First-principles data

1. gas-phase dissociation In(O)Me → InO + CH3: CCSD(T)//ωB97X-D3(BJ) (remark: not checked against measurements) BDE(0 K) 2.36 eV
2. hexagonal ruthenium (P6$_{3}$/mmc, no. 194), aluminum as a solute on the (0001) face, one Al adatom for each 8.1 Å of step, occupying an hcp hollow on the terrace, with the square-microfaceted close-packed A step, on a non-reconstructed (01$\bar{1}$9) vicinal face whose terraces average 10.5 Å across and are bounded alternately by A and B steps: DFT (PBEsol) height h above the ideal (unrelaxed) terrace 1.83 Å, d$_{min}$(Al-Ru) 2.47 Å
3. HfZrO4 (Pc), C on O's site, polar orthorhombic phase, Hf and Zr in alternate (001) planes, charge +1, spin 1/2, on the O site with 2 Hf and 2 Zr at a mean 2.19 Å, about C1 symmetry, nucleus: Zr with 7 O at 2.04 to 2.27 Å, 4.52 Å from the atom with the most spin: hybrid DFT (HSE06) (remark: this charge is never the stable one; the isotropic part lacks core polarization) Zr-91 spin-dipolar hyperfine constant A$_{dip}$ (A∥ = A$_{iso}$ + 2A_dip) -1.07 MHz
4. CH3CH2CH3 adsorbed on Rh(111): rev-vdW-DF2 (remark: this method missed its lab check on binding energies) harmonic free energy of adsorption at 10 Pa and 200 °C 0.64 eV, harmonic free energy of adsorption at 10 Pa and 300 °C 0.86 eV, harmonic free energy of adsorption at 10 Pa and 400 °C 1.07 eV
5. non-crystalline InGaZnO$_{4}$ formed by cooling at 3 kelvin per picosecond, O atom (bonded to 3 In and 1 Zn; 3.86 Å from the defect) at interstitial H (charge -1; as H on metal; nearest metals Ga at 1.6 Å, Zn at 1.8 Å, Zn at 2.5 Å, Ga at 2.6 Å and Zn at 2.7 Å): HSE06 on r2SCAN geometries (remark: such values missed their lab check; a learned potential made the glass; usually not the lowest form at this charge) ¹⁷O C_Q 2.30 MHz
6. non-crystalline In–Ga–Zn oxide with [In]:[Ga]:[Zn] = 10:1:1, In atom (neighbours O at 2.07, 2.09, 2.21 and 2.37 Å; H at 1.78 Å; nearest metal Zn at 3.15 Å; 1.78 Å from the defect) at an O vacancy holding two H (charge 0; as two H on metals; the missing O was bonded to 3 In and 1 Zn; nearest metals In at 2.1 Å, In at 2.2 Å, Zn at 2.3 Å, In at 3.1 Å and In at 3.2 Å): r2SCAN ΔSCF (remark: not checked against measurements; a learned potential made the glass) In 3d core-level binding energy shift relative to the In average in the defect-free film -0.16 eV
7. Cl interstitial in amorphous In-Ga-Zn-O (In:Ga:Zn = 3:2:1), average over sites, Fermi energy at the conduction band bottom, with respect to ½Cl$_{2}$: HISS (remark: a learned potential made the glass; not checked against measurements) defect formation energy E^f[X^q] for q = -1 -0.90 eV
8. reaction CrO$_{2}$Cl$_{2}$(g) + SiH$_{4}$(g) → CrO$_{2}$(SiH$_{3}$)Cl(g) + HCl(g): CCSD(T)//ωB97X-D3(BJ) (remark: not checked against measurements; a large T1 diagnostic; a lower saddle may exist; its basis overbinds saddles with such heavy atoms, so the barrier is probably too low) enthalpic barrier at 298 K from infinitely separated reactants along the singlet reaction path 134.4 kJ/mol
9. gaseous bis(1-dimethylamino-2-propoxo)nickel (Ni(dmap)2), C atom (bonded to 3 H and N; one of 4 alike), single molecule in vacuum: r2SCAN+rVV10 minimum C–H bond length 1.09 Å, length of the longest carbon–hydrogen bond 1.10 Å, carbon–nitrogen bond length 1.47 Å
10. intrinsic stacking fault on (1 1 1) with displacement vector 1/6[1 1 -2] in fcc Al: r2SCAN + Landauer transport (remark: this method missed its lab check) area-specific resistance 0.109 fΩ m², electron reflection coefficient R (mean) 13.3 %, ballistic Landauer conductance per unit area 1.214 ×10¹⁵ S/m²
11. ferroelectric orthorhombic hafnia, interstitial carbon diffusion, path: the lowest for long-range travel along one line, charge -2: hybrid DFT (HSE06) (remark: not checked against measurements) E$_{mig}$ 1.05 eV
12. rutile tin dioxide (P4$_{2}$/mnm, no. 136), nitrogen atom occupying an oxygen lattice site ($\mathrm{N_{O}}$), +1 charge state, spin-1, near-Cs symmetry: hybrid DFT (HSE06) (remark: such values missed their lab check; this charge is never the stable one; not corrected for spin contamination) spin-spin dipolar zero-field splitting parameter D 41801 MHz, absolute value of the rhombic ZFS parameter E (spin-spin part) 489 MHz
13. SOCl2 adsorbed on Si(100)-(2×1), with one H on each dimer atom, coverage 0.85 per nm², reacted: split into SOCl (on Si) and Cl (on Si), 1 S-Cl bond opened: ωB97M-V//r2SCAN+rVV10 (remark: not checked against measurements; other products may be lower) reactive chemisorption energy, gas-phase reference (negative = exothermic) -2.38 eV
14. methylated amorphous SiO2 (a model of SiOCH), with 2.8 Si-CH3 and 1.4 OH per nm², reaction O-H* + Ta(NtBu)(NMe2)3 → O-Ta(NHtBu)(NMe2)3* (Ta(NtBu)(NMe2)3 = (tert-butylimido)tris(dimethylamido)tantalum) at a full inhibitor layer of (dimethylamino)trimethylsilane (bound by SiMe3(NMe2) + H* → SiC3H9* + C2H7N; 0.7 per nm²), 1.45 nm² cell, gas at 10 Pa: transition-state theory on optB88-vdW//r2SCAN+rVV10 (remark: not checked against measurements; one patch of a glass that a learned potential made; the slab may have a lower form; with estimated vibrations) log10(k/s⁻¹) from the adsorbed state at 250 °C 3.9
15. aqueous acid attack by H$_{3}$O⁺ on cluster-modeled GaP (Ga(OH)$_{2}$(H$_{2}$O)-PH$_{2}$) with hydrolytic Ga-P bond rupture, hydrolysis reaction, 2 additional explicit waters, etchant concentration 1 mol/L: ωB97M-V/SMD//B3LYP-D4 (remark: this method missed its lab check; includes the metal's uptake of water; the metal may hold too few waters) reactant-complex free energy at 25 °C, referenced to the free reactants -27.1 kJ/mol, Gibbs energy of the first transition state relative to the separated reactants (3 H transfers, 25 °C) 43.5 kJ/mol, relative Gibbs energy of the post-reaction complex (25 °C, separated reactants as zero) -20.1 kJ/mol
16. Ta grown pseudomorphically on Pt(111), 3-monolayer film: r2SCAN+rVV10 (remark: the slab's magnetism may be an artefact) work function Φ 5.36 eV, shortest interfacial bond length to substrate Pt 2.74 Å, Bader charge per atom in the first layer 0.50 e, magnitude of the topmost atomic layer's Hirshfeld magnetic moment per atom (spin only) 0.00 μ_B, ε$_{d}$ − E$_{F}$ (top layer) 1.11 eV